DFT results

v2-sregTM predicts that the (001) surface of BaIn4Bi2 in P42/mnm (8.0 Å film) has a workfunction of 3.52 eV.

HSE06 predicts that an As<sub>Zn</sub> center (site 2 of 3) in modified spinel zinc orthosilicate (substitution level 1/8) has a computed widest band gap in the vicinity of the Fermi level of 3.511 eV and a computed occupied-unoccupied gap of 0.000 eV. Experimentally, undoped Zn2SiO4 (willemite, R-3) has a band gap of 5.4 eV.

LDA gives a Pt<sub>Al</sub> center in chalcopyrite copper aluminium disulphide in I-42d (substitution level 1/8) (remark: doubtful: the moment doesn't fit the electron count, so bands are partly filled on this k-mesh) a net μ<sub>spin</sub> per cell of 1.477 μ_B and a maximum local spin moment of 0.432 μ_B.

PBEsol gives a W<sub>Ta</sub> center in V<sub>2</sub>NbTaO<sub>6</sub> in R3 (substitution level 1/4) (remark: doubtful: the cells may be in different spin or electronic states, so their differences needn't come from the stated change) a density of states within about 0.4 eV of the Fermi energy of 0.467 states/eV per atom, a spin polarisation near the Fermi level of 8.57 % and a net μ<sub>spin</sub> per cell of 10.99 μ_B.

BEEF-vdW predicts that Co<sub>5</sub>IrSc<sub>6</sub>(010) surface in Cmmm (19.7 Å thick film) has a magnetic moment of 0.13 μB/atom.

AM05 gives MoNiSrBaO<sub>6</sub> in F-43m (remark: doubtful: the cell and its end members may not have kept one structure) a ΔH<sub>mix</sub> relative to Ba<sub>2</sub>NiMoO<sub>6</sub> (Fm-3m) and Sr<sub>2</sub>NiMoO<sub>6</sub> (Fm-3m) of 6.033 meV per atom.

r²SCAN gives Mo substituting for V in gamma-VH2 in Fm-3m (1 in 16) a lattice parameter along the a axis of 4.203 angstrom, an average bond length at the dopant site (8 nearest neighbors) of 1.871 angstrom and a ΔV<sub>atom</sub>/V<sub>atom</sub> of 1.087 %.

SevenNet-0 (machine-learned potential) predicts that the (11-20) surface of Ru2PtNi in R3m (6.7 Å film) has a surface energy σ of 2.44 J/m².

r²SCAN+D4 gives Ag3PSe4 in I-42m a median photon energy of the optical transitions of 3.842 eV.

HSE06 gives Zn<sub>6</sub>Zr<sub>2</sub>Sc(10-10) surface in P6/mmm (19.2 Å thick film) a workfunction of 4.38 eV.

PBEsol+DMFT gives CoAuS<sub>2</sub>(10-10) surface in R-3m (5.7 Å thick film) a largest lasting magnetic moment of any d shell in the paramagnetic regime of 0.271 μ_B, a highest instantaneous on-site magnetic moment of the d electrons of 1.405 μ_B and a m*/m<sub>band</sub> of 1.329.

r²SCAN predicts that a Na<sub>Nb</sub> center in Nb<sub>4</sub>N<sub>5</sub> in I4/m (substitution level 1/16) has a density of states within about 0.4 eV of the Fermi energy of 0.183 states/eV per atom.

PBEsol+U predicts that LiCuAl2Se4 in I-42m has an electron effective mass m* of 0.18 m₀.

LDA gives a Mo<sub>Sn</sub> center in stannite copper cadmium tin sulphide (substitution level 1/5) (remark: doubtful: the moment doesn't fit the electron count, so bands are partly filled on this k-mesh) a net μ<sub>spin</sub> per cell of 1.801 μ_B and a maximum local spin moment of 1.248 μ_B.

r²SCAN+D3(BJ)-ATM predicts that a neutral C<sub>Ge</sub> center (site 2 of 3) in Ge<sub>3</sub>Si<sub>6</sub>C in Imm2 (relative to the pure elements, supercell of 50 atoms) has a formation energy E<sub>f</sub> of 0.52 eV.

r²SCAN predicts that the (100) surface of RuB in Immm (4.3 Å film) has an average nearest-neighbor distance of 1.987 angstrom, a z<sub>max</sub> − z<sub>min</sub> of the slab's atomic positions of 2.698 angstrom and a smallest interatomic separation of 1.834 angstrom.

r²SCAN gives Hf<sub>2</sub>Y<sub>4</sub>As<sub>5</sub>P in Cm a density of states within about 0.4 eV of the Fermi energy of 0.265 states/eV per atom.

PBEsol predicts that ZnNi<sub>8</sub>Si<sub>2</sub> in Immm has a density of states within about 0.4 eV of the Fermi energy of 0.825 states/eV per atom.

HSE06 gives Ni<sub>4</sub>Nb<sub>2</sub>TaHfSi<sub>8</sub> in I4mm (remark: doubtful) a volume of 13.9 Å³ per atom.

PBEsol predicts that CmAs(001) surface in Fm-3m (11.6 Å thick film) has a magnetic moment of 3.49 μB/atom.

r²SCAN gives a neutral O<sub>i</sub> center in Ir<sub>3</sub>Sc<sub>5</sub> in P6<sub>3</sub>/mcm (supercell size: 32 atoms, chemical potential limit: Ir-rich) a formation energy E<sub>f</sub> of -5.70 eV.

r²SCAN gives Y2SSe2 in Immm a hole effective mass (harmonic mean over directions) of 0.444 m₀.

rev-vdW-DF2 gives Mo<sub>2</sub>O<sub>2</sub>ICl<sub>7</sub> in P1 a volume of 24.1 Å³ per atom.

r²SCAN predicts that a Hf<sub>Sc</sub> center in Cu<sub>4</sub>RhSc in F-43m (substitution level 1/4) has a substitution energy of 0.01 eV.